First-principles data

PET-MAD-S 1.6 (machine-learned potential) gives CsCl-type ThBi a volume per atom of 30.6 Å3/atom.
r2SCAN gives trigonal MgHg3Se3Te (space group P3m1) a volume per atom of 30.3 Å3/atom.
HSE06 predicts that tetragonal SrNiSn2Ge (space group I4mm) has a volume per atom of 22.5 Å3/atom.
OFR2 gives Cd2Y3 (space group P4/mmm) (at 6 GPa) a volume per atom of 24.5 Å3/atom.
PET-OMat-S (machine-learned potential) predicts that AgNi8In3 (space group R3m) has a volume per atom of 13.7 Å3/atom.
HSE06 predicts that Mg3ZnPb2S4Se2 (space group P1) (+1.5% biaxial strain in the (001) plane) has a volume per atom of 26.8 Å3/atom.
r2SCAN gives trigonal AgScSe2 (space group P3m1) a volume per atom of 23.9 Å3/atom.
PET-MAD-S 1.6 (machine-learned potential) predicts that tetragonal PbSnTe2 (space group P4/mmm) has a volume per atom of 33.8 Å3/atom.